First-principles data

Within r2SCAN+rVV10, the reaction Al-O + H2 → Al-H + H-O of one molecule with one Al-O bond in HfAl₂O₅ in non-crystalline form (one typical site, d(Al–O) = 1.79 Å, ∠Al–O–X = 107°, 109° and 110° to this bond, attacked Al coordination 4 O, leaving O coordination 2 Al + 2 Hf) (remark: not checked against measurements; a learned potential made the glass; other bonds change too; the search is unsure in glasses with a metal) is found to have an energy of the molecule beside the bond before it reacts (relative to the free gas and the empty glass) of 1.63 eV.
Within r2SCAN+rVV10, the reaction La-O + H2 → La-H + H-O of one molecule with one La-O bond in LaAlO₃ in non-crystalline form (a single bond of length 2.79 Å selected for low TS energy, target La bound to 6 O, departing O bound to 4 La at 87°, 127° and 130° from the bond) (remark: not checked against measurements; a learned potential made the glass; the search is unsure in glasses with a metal) is found to have an energy of the molecule beside the bond before it reacts (relative to the free gas and the empty glass) of -0.02 eV.
The reaction Si-Si + HCl → Si-Cl + H-Si of one molecule with one Si-Si bond in silicon (amorphous, hydrogenated, 10 at.% H, cell formula H₁₂Si₁₀₈) (one scissile bond of 2.33 Å, chosen for a low-energy TS, Si under attack linked to 4 Si, leaving-group Si linked to 4 Si at 89°, 111° and 134° to the scissile bond) was studied in r2SCAN+rVV10 (remark: not checked against measurements; a learned potential made the glass; some cells of the glass have a lower form), where its energy of the molecule beside the bond before it reacts (relative to the free gas and the empty glass) equals -0.40 eV.
Within r2SCAN on r2SCAN+rVV10 geometries, the reaction Si-O + CH3OH → Si-OCH3 + H-O of one molecule with one Si-O bond in amorphous carbon-doped silicon oxide (SiCOH) with a methyl/Si molar ratio of one third (represented by Si₃₀C₁₀O₅₅H₃₀) (attack on Si bonded to 4 O, cleaving one typical 1.6 Å bond to O that bridges 2 Si at 147°) (remark: not checked against measurements; the glass is a bond-switching model) is found to have an energy of the molecule beside the bond before it reacts (relative to the free gas and the empty glass) of -0.05 eV.
Within r2SCAN+rVV10, the reaction Se-Se + H2 → Se-H + H-Se of one molecule with one Se-Se bond in GeSe₂ in non-crystalline form (at one 2.31 Å bond picked for a low transition state and for a low product, with the attacked Se bonded to 1 Se and 1 Ge, and the leaving Se to 1 Se and 1 Ge at an angle of 100° to the bond) (remark: not checked against measurements; a learned potential made the glass) is found to have an energy of the molecule beside the bond before it reacts (relative to the free gas and the empty glass) of -0.10 eV.
The reaction P=O + H2 → P(H)-OH of one molecule with one P=O bond in borophosphosilicate glass with a 3:2:14 molar ratio of boron to phosphorus to silicon (model composition Si₂₈B₆P₄O₇₅) (at one 1.46 Å bond picked for a low transition state, with the attacked P bonded to O at 1.46, O at 1.55, O at 1.57 and O at 1.57 Å, and the double bond's O to 1 P) was studied in r2SCAN+rVV10 (remark: not checked against measurements; the glass is a bond-switching model), where its energy of the molecule beside the bond before it reacts (relative to the free gas and the empty glass) equals 0.21 eV.
Within PBE0-D3(BJ) on r2SCAN+rVV10 geometries, the reaction Si-H + HCl → Si-Cl + H2 of one molecule with one Si-H bond in hydrogenated amorphous silicon carbon nitride (SiCN:H) with 21 at.% H (model composition Si₄₆N₃₂C₂₆H₂₈) (one typical 1.5 Å bond, first coordination shell of the target Si: 1 × H at 1.50 Å and 3 × C at 1.82, 1.84, 1.88 Å, leaving H 1-fold coordinated by Si) (remark: not checked against measurements; the glass is a bond-switching model; other bonds change too; this glass's gap and easiest reactions may be those of defects) is found to have an energy of the molecule beside the bond before it reacts (relative to the free gas and the empty glass) of 0.65 eV.
Within r2SCAN on r2SCAN+rVV10 geometries, the reaction Zn-O + H2O → Zn-OH + H-O of one molecule with one Zn-O bond in ZnSnO₃ in non-crystalline form (reaction at one typical 1.99 Å bond, where the attacked Zn has 4 O ligands and the departing O binds 4 Zn at 90°, 109° and 113° to that bond) (remark: not checked against measurements; a learned potential made the glass; other bonds change too; the search is unsure in glasses with a metal; the energy may include a settling of the glass) is found to have an energy of the molecule beside the bond before it reacts (relative to the free gas and the empty glass) of -0.09 eV.
The reaction As-Se + HF → As-F + H-Se of one molecule with one As-Se bond in As₂Se₃ in non-crystalline form (attack on As bonded to 3 Se, cleaving one typical 2.41 Å bond to Se that bridges 2 As at 94°) was studied in r2SCAN+rVV10 (remark: not checked against measurements; a learned potential made the glass), where its energy of the molecule beside the bond before it reacts (relative to the free gas and the empty glass) equals -0.45 eV.
The reaction Si-O + HCl → Si-Cl + H-O of one molecule with one Si-O bond in SiO₂ glass of ordinary density modelled by the bond-switching method (scission of one 1.63 Å bond chosen for its low-energy product, with 4 O around the attacked silicon and 2 Si subtending 130° at the leaving oxygen) was studied in rev-vdW-DF2 on r2SCAN+rVV10 geometries (remark: not checked against measurements; the glass is a bond-switching model), where its energy of the molecule beside the bond before it reacts (relative to the free gas and the empty glass) equals -0.26 eV.
The reaction Si-C + H2S → Si-SH + H-C of one molecule with one Si-C bond in hydrogenated amorphous silicon carbide (SiC:H) with 42% H (modelled as Si40C44H60) (at one 1.9 Å bond picked as typical, with the attacked Si bonded to 4 C, and the leaving C to 2 H and 2 Si at angles of 106°, 108° and 109° to the bond) was studied in r2SCAN+rVV10 (remark: not checked against measurements; the glass is a bond-switching model), where its energy of the molecule beside the bond before it reacts (relative to the free gas and the empty glass) equals 0.47 eV.
Within r2SCAN on r2SCAN+rVV10 geometries, the reaction Si-N + HCl → Si-Cl + H-N of one molecule with one Si-N bond in amorphous Si2N2O (at one 1.87 Å bond picked for a low product, with the attacked Si bonded to 1 O and 3 N, and the leaving N to 3 Si at angles of 89° and 153° to the bond) (remark: not checked against measurements; a learned potential made the glass) is found to have an energy of the molecule beside the bond before it reacts (relative to the free gas and the empty glass) of 0.50 eV.
Within PBE0-D3(BJ) on r2SCAN+rVV10 geometries, the reaction Si-O + HBr → Si-Br + H-O of one molecule with one Si-O bond in hydrogen-free a-SiOC containing 9 at.% carbon (Si₄₂C₁₀O₆₄ cell) (one bond chosen for a low TS, 1.68 Å long, coordination 3 O + 1 C at the attacked Si and 2 Si at the leaving O, angle at that O 125°) (remark: not checked against measurements; the glass is a bond-switching model) is found to have an energy of the molecule beside the bond before it reacts (relative to the free gas and the empty glass) of -0.54 eV.
The reaction Ge-O + CH3OH → Ge-OCH3 + H-O of one molecule with one Ge-O bond in GeO₂ in non-crystalline form (attack on Ge bonded to 4 O, cleaving one typical 1.76 Å bond to O that bridges 2 Ge at 116°) was studied in rev-vdW-DF2 on r2SCAN+rVV10 geometries (remark: not checked against measurements; a learned potential made the glass), where its energy of the molecule beside the bond before it reacts (relative to the free gas and the empty glass) equals 0.15 eV.
The reaction Si-N + HBr → Si-Br + H-N of one molecule with one Si-N bond in Si₄O₅N₂ in non-crystalline form (one representative scissile bond of 1.73 Å making angles of 111° and 117° at N, first shells: 3 O and 1 N around the attacked Si, 3 Si around the leaving N) was studied in r2SCAN on r2SCAN+rVV10 geometries (remark: not checked against measurements; a learned potential made the glass), where its energy of the molecule beside the bond before it reacts (relative to the free gas and the empty glass) equals -0.10 eV.
Within r2SCAN on r2SCAN+rVV10 geometries, the reaction Sn-O + CH3OH → Sn-OCH3 + H-O of one molecule with one Sn-O bond in amorphous SnO2 (at one 2.09 Å bond picked for a low product, with the attacked Sn bonded to 6 O, and the leaving O to 3 Sn at angles of 106° and 124° to the bond) (remark: not checked against measurements; a learned potential made the glass; other bonds change too; the search is unsure in glasses with a metal) is found to have an energy of the molecule beside the bond before it reacts (relative to the free gas and the empty glass) of 1.00 eV.